Simulation summary

HSE06+D3 run on InSeBr (#160) finished: E_form = -0.8 eV/atom
r2SCAN, of the electrons alone run on NbO2I (#99) finished: RI = 2.380, birefringence = 0.087
DFT (r2SCAN) run on Sb2Te3 (#12) finished: electron effective mass for density of states calculations = 0.38 m_0, electron effective mass along the lightest direction (r2SCAN) = 0.05 m_0, r2SCAN electron effective mass along the heaviest direction = 1.21 m_0, CB to CB+1 separation ΔE at the CBM k-point = 0.94 eV, m*_DOS,h = 0.48 m_0, minimum eigenvalue of the hole effective-mass tensor = 0.12 m_0 [lab value: Sb2Te3 (trigonal, R-3m): hole mass = 0.34 m_e (density-of-states)]
Boltzmann equation in PET-MAD, on a structure that the potential relaxed and DFT didn't run on InLaS3 (#62), temperature: 300 finished: MLIP-BTE fraction of phonon thermal conductivity arising from intermode tunneling at 300 K = 16 %, proportion of heat-carrying phonon scattering due to 4-phonon interactions at 300 K (Peierls-Boltzmann equation, machine-learning force field) = 5 %, mean free path above which phonons carry half of the heat at 300 K (Boltzmann transport, machine-learned potential) = 13.5 nm
DFT (r2SCAN) run on Al4OsRe4 (#139) finished: V/N = 14 Å³/atom
hybrid DFT (HSE06) run on Sn2ZnSrO6 (#162) finished: E_form = -1.9 eV/atom
r2SCAN with independent particles and HSE06's gap, where absorption reaches 1 per μm run on NaNbMoO6 (R3) (remark: by direct transitions alone, 0.13 eV above the indirect gap) finished: photon energy at α = 1 × 10⁴ cm⁻¹ = 3.77 eV
hybrid DFT (HSE06) run on Ca2Sn (Pnma) finished: calculated E_g^dir = 0.39 eV [lab value: band gap = 0.9 eV (298 K, from conductivity slope or optical absorption edge, not stated which)]
r2SCAN, from the optical spectrum run on In3Ca4Si (#229) finished: Drude plasma frequency = 5.71 eV
DFT (r2SCAN) run on HgLi2Na5 (#129) finished: calculated band gap = 0.0 eV
r2SCAN, of the electrons alone, at long wavelengths run on ZrCl4 (C2/m) finished: birefringence = 0.251, RI = 1.910
hybrid DFT (HSE06) run on Ag2BaS2 (#141) finished: calculated band gap = 3.1 eV